{"formula": "BiNi2SrSb", "sg": "P21/m", "xc": "DFT-r2SCAN", "Bi quadrupolar coupling constant C_Q (absolute value) [MHz]": 451, "highest nuclear quadrupole resonance frequency of bismuth [MHz]": 75.1, "principal component of the electric field gradient at the antimony site [×10²¹ V/m²]": 2.70, "asymmetry parameter η of the Sb EFG tensor": 0.93, "Sb quadrupolar coupling constant C_Q (absolute value) [MHz]": 35.5, "highest nuclear quadrupole resonance frequency of antimony [MHz]": 9.48}
{"formula": "CuBa2", "sg": "I4/mmm", "xc": "r2SCAN+rVV10", "Cu quadrupolar coupling constant C_Q (absolute value) [MHz]": 5.25, "highest nuclear quadrupole resonance frequency of copper [MHz]": 2.62}
{"formula": "AuRbH", "sg": "Cmmm", "xc": "r2SCAN+rVV10", "H quadrupolar coupling constant C_Q (absolute value) [MHz]": 0.064, "highest nuclear quadrupole resonance frequency of hydrogen [MHz]": 0.048}
{"formula": "Zr2CaBaO6", "sg": "Cmmm", "xc": "DFT-r2SCAN", "Ca quadrupolar coupling constant C_Q (absolute value) [MHz]": 3.20, "highest nuclear quadrupole resonance frequency of calcium [MHz]": 0.655, "principal component of the electric field gradient at the zirconium site [×10²¹ V/m²]": 3.76, "asymmetry parameter η of the Zr EFG tensor": 0.86, "Zr quadrupolar coupling constant C_Q (absolute value) [MHz]": 16.0, "highest nuclear quadrupole resonance frequency of zirconium [MHz]": 4.33}
{"formula": "BiCaNa2H", "sg": "P4/mmm", "xc": "DFT-r2SCAN", "Ca quadrupolar coupling constant C_Q (absolute value) [MHz]": 1.90, "highest nuclear quadrupole resonance frequency of calcium [MHz]": 0.408, "principal component of the electric field gradient at the bismuth site [×10²¹ V/m²]": 15.5, "asymmetry parameter η of the Bi EFG tensor": 0.00, "Bi quadrupolar coupling constant C_Q (absolute value) [MHz]": 158, "highest nuclear quadrupole resonance frequency of bismuth [MHz]": 26.4}
{"formula": "Zr2AsPS2", "sg": "Imm2", "xc": "DFT-r2SCAN", "S quadrupolar coupling constant C_Q (absolute value) [MHz]": 2.19, "highest nuclear quadrupole resonance frequency of sulfur [MHz]": 1.15}
{"formula": "ZnNiVO4", "sg": "C2221", "xc": "r2SCAN+U", "V quadrupolar coupling constant C_Q (absolute value) [MHz]": 9.64, "highest nuclear quadrupole resonance frequency of vanadium [MHz]": 1.93}
{"formula": "KNO2", "sg": "P21/c", "xc": "DFT-r2SCAN", "N quadrupolar coupling constant C_Q (absolute value) [MHz]": 5.93, "highest nuclear quadrupole resonance frequency of nitrogen [MHz]": 4.94}
{"formula": "Rb2MoBr5Cl", "sg": "Fmm2", "xc": "r2SCAN+U+rVV10", "Mo quadrupolar coupling constant C_Q (absolute value) [MHz]": 7.13, "highest nuclear quadrupole resonance frequency of molybdenum [MHz]": 2.12, "principal component of the electric field gradient at the chlorine site [×10²¹ V/m²]": 10.6, "asymmetry parameter η of the Cl EFG tensor": 0.64, "Cl quadrupolar coupling constant C_Q (absolute value) [MHz]": 20.9, "highest nuclear quadrupole resonance frequency of chlorine [MHz]": 11.2}
{"formula": "CaSHCl", "sg": "C2/m", "xc": "r2SCAN+rVV10", "H quadrupolar coupling constant C_Q (absolute value) [MHz]": 0.158, "highest nuclear quadrupole resonance frequency of hydrogen [MHz]": 0.119, "principal component of the electric field gradient at the sulfur site [×10²¹ V/m²]": 16.6, "asymmetry parameter η of the S EFG tensor": 0.09, "S quadrupolar coupling constant C_Q (absolute value) [MHz]": 27.9, "highest nuclear quadrupole resonance frequency of sulfur [MHz]": 14.0}
{"formula": "Al2Pd8Ge", "sg": "Immm", "xc": "DFT-r2SCAN", "Ge quadrupolar coupling constant C_Q (absolute value) [MHz]": 11.2, "highest nuclear quadrupole resonance frequency of germanium [MHz]": 1.86}
{"formula": "Np3ZnRb2O12", "sg": "C2/m", "xc": "r2SCAN+U", "Zn quadrupolar coupling constant C_Q (absolute value) [MHz]": 5.51, "highest nuclear quadrupole resonance frequency of zinc [MHz]": 1.58}
{"formula": "Ga4NiMgO8", "sg": "R3m", "xc": "r2SCAN+U", "Ni quadrupolar coupling constant C_Q (absolute value) [MHz]": 0.356, "highest nuclear quadrupole resonance frequency of nickel [MHz]": 0.178}
{"formula": "SrBSe3", "sg": "P21/c", "xc": "r2SCAN+rVV10", "B quadrupolar coupling constant C_Q (absolute value) [MHz]": 2.18, "highest nuclear quadrupole resonance frequency of boron [MHz]": 1.12}
{"formula": "AlMn2TiC2", "sg": "P63/mmc", "xc": "DFT-r2SCAN", "Mn quadrupolar coupling constant C_Q (absolute value) [MHz]": 13.5, "highest nuclear quadrupole resonance frequency of manganese [MHz]": 4.06, "principal component of the electric field gradient at the aluminum site [×10²¹ V/m²]": -2.94, "asymmetry parameter η of the Al EFG tensor": 0.00, "Al quadrupolar coupling constant C_Q (absolute value) [MHz]": 10.4, "highest nuclear quadrupole resonance frequency of aluminum [MHz]": 3.12}
{"formula": "GaIrLa", "sg": "P-62m", "xc": "DFT-r2SCAN", "Ga quadrupolar coupling constant C_Q (absolute value) [MHz]": 23.6, "highest nuclear quadrupole resonance frequency of gallium [MHz]": 13.2}